crystal; case; theory; remark; quadrupole coupling C_Q of ¹⁷O [MHz]
amorphous InGaZnO₄ quenched at 270 K/ps; O atom (bonded to 1 In, 1 Ga and 1 Zn at 1.92 to 2.08 Å), melt-quench model no. 8, without defects; r²SCAN with semicore states; "such values missed their lab check; a learned potential made the glass"; 3.93